DFT results

compound, space group, system, theory, remark, result
bixbyite In2O3, Ia-3, "Co on In's site, in its lowest form at each charge", r2SCAN, not checked against measurements, relaxation volume in charge state +1 with the Fermi level at the valence band maximum -11.8 Å³; defect relaxation volume in charge state +1 at EF = E_CBM -6.4 Å³
Nb, Im-3m, Mn on Nb's site, RPBE, the same calculation in PBEsol missed its lab check, "defect relaxation volume -7.6 Å³; dE_f/dε for biaxial strain in the (110) plane, tension positive 41 meV/%; ∂E_form/∂ε for [100] uniaxial loading with free lateral relaxation, tensile strain positive 23 meV/%"
TiAl₂, No. 65, "Al interstitial (Alᵢ), a < b setting", r2SCAN, a host atom left its site as it relaxed; another form has nearly the same energy, relaxation volume V_rel calculated with a supercell of 216 lattice sites 23.6 Å³; shortest defect–Al distance 2.35 Å
Ni, Fm-3m, Cd on Ni's site, PBEsol, the same calculation in RPBE missed its lab check, "defect relaxation volume 7.8 Å³; dE_f/dε for biaxial strain in the (111) plane, tension positive -156 meV/%; ∂E_form/∂ε for [100] uniaxial loading with free lateral relaxation, tensile strain positive -30 meV/%"